DFT results

interstitial H near the interface of monoclinic HfO2(001) on amorphous SiO2, 0.5 Å into the amorphous SiO2 from interface 2, bonded to 1 O at charge +1, bonded to 2 Hf at charge -1 | r²SCAN (remark: one site in one model; shallow levels aren't counted) | stable charge with the Fermi level at the VBM of monoclinic HfO2 1 e | stable charge with the Fermi level at the CBM of monoclinic HfO2 -1 e